First-principles data

## MoSi$_{2}$ (I4/mmm, #139), self-supporting film (orientation (110), thickness 2.27 nm), 10-layer slab at 300 K, current in the [1$\bar{1}$$\bar{1}$] direction
PBEsol on rescaled r²SCAN geometries results
remark: not checked against measurements
ballistic conductance per width: 8.02 G₀/nm
ballistic conductance per cross-sectional area: 0.275 ×10¹⁵ S/m²
ratio to the bulk's ballistic conductance per area: 1.77
ratio to the bulk's conductivity (at the same constant relaxation time): 1.07

## Al3Ir (P63/mmc), free-standing 1.94 nm thick (10-10) film, 16 atomic layers, both faces Al-terminated, 300 K, current along [1-210]
r2SCAN results
remark: not checked against measurements; partly reconstructed from the ideal cut
ballistic conductance per width (Fermi level shifted by -0.2 eV): 11.1 G₀/nm
ballistic conductance per width (Fermi level shifted by -0.1 eV): 9.98 G₀/nm
ballistic conductance per width (Fermi level shifted by +0.1 eV): 8.83 G₀/nm
ballistic conductance per width (Fermi level shifted by +0.2 eV): 7.91 G₀/nm

## Al$_{3}$Hf (I4/mmm, #139), self-supporting film (orientation (001), thickness 2.88 nm), D022-ordered, 13-monolayer slab, Al termination at both surfaces, T = 300 K, current parallel to [010]
PBEsol + non-self-consistent spin-orbit coupling on rescaled r²SCAN geometries results
remark: not checked against measurements
ballistic conductance per width (Fermi level shifted by -0.2 eV): 15.6 G₀/nm
ballistic conductance per width (Fermi level shifted by -0.1 eV): 15.2 G₀/nm
ballistic conductance per width (Fermi level shifted by +0.1 eV): 14.9 G₀/nm
ballistic conductance per width (Fermi level shifted by +0.2 eV): 14.5 G₀/nm

## TaSi$_{2}$ (P6$_{2}$22, #180), self-supporting film (orientation (10$\bar{1}$0), thickness 0.37 nm), 5 atomic layers, symmetric Si termination, as-cut d$_{12}$ = 0.66 Å to the subsurface Si layer, T = 300 K, I ∥ [1$\bar{2}$10]
PBEsol on rescaled r²SCAN geometries results
remark: not checked against measurements
ballistic conductance per width (Fermi level shifted by -0.2 eV): 3.19 G₀/nm
ballistic conductance per width (Fermi level shifted by -0.1 eV): 2.88 G₀/nm
ballistic conductance per width (Fermi level shifted by +0.1 eV): 2.96 G₀/nm
ballistic conductance per width (Fermi level shifted by +0.2 eV): 2.60 G₀/nm

## CoSi (P2$_{1}$3, #198), self-supporting film (orientation (110), thickness 0.62 nm), 12 atomic planes, Si termination top and bottom (cut 0.58 Å above the next Co/Si plane), top face with an ordered F layer of 3.7 nm⁻², 300 K, I ∥ [001]
r2SCAN results
remark: not checked against measurements; magnetic here, unlike the bulk, perhaps spuriously; functionals differ widely on its moments; very sensitive to the Fermi level
ballistic conductance per width: 0.818 G₀/nm
ballistic conductance per cross-sectional area: 0.102 ×10¹⁵ S/m²
ratio to the bulk's ballistic conductance per area: 1.56
ratio to the bulk's conductivity (at the same constant relaxation time): 2.65
share of the ballistic conductance in the majority spin channel: 98 %
ratio to the clean film's ballistic conductance (along the same crystal direction): 0.464

## TiN (Fm-3m), free-standing 1.06 nm thick (100) film, 5 atomic layers, with 5.6 F atoms/nm² adsorbed in an ordered layer on the top face, 300 K, current along [011]
RPBE on rescaled r²SCAN geometries results
remark: not checked against measurements
ballistic conductance per width: 15.2 G₀/nm
ballistic conductance per cross-sectional area: 1.10 ×10¹⁵ S/m²
ratio to the bulk's ballistic conductance per area: 0.897
ratio to the bulk's conductivity (at the same constant relaxation time): 0.784
ratio to the clean film's ballistic conductance (along the same crystal direction): 0.875

## NbAs (I4$_{1}$md, #109), self-supporting film (orientation (112), thickness 1.13 nm), asymmetric slab of 10 atomic layers, ordered H adlayer of 3.2 atoms/nm² on the Nb-terminated top surface, T = 300 K, transport along [1$\bar{1}$0]
PBEsol on rescaled r²SCAN geometries results
remark: not checked against measurements; functionals differ widely on its moments
ballistic conductance per width: 2.88 G₀/nm
ballistic conductance per cross-sectional area: 0.199 ×10¹⁵ S/m²
ratio to the bulk's ballistic conductance per area: 3.23
ratio to the bulk's conductivity (at the same constant relaxation time): 1.13
ratio to the clean film's ballistic conductance (along the same crystal direction): 0.810

## Co (Fm-3m), free-standing 3 nm thick (111) film, 15 atomic layers, 300 K, current along [1-21]
PBEsol results
remark: not checked against measurements
ballistic conductance per width: 49.4 G₀/nm
ballistic conductance per cross-sectional area: 1.28 ×10¹⁵ S/m²
ratio to the bulk's ballistic conductance per area: 0.761
ratio to the bulk's conductivity (at the same constant relaxation time): 0.780
share of the ballistic conductance in the majority spin channel: 38 %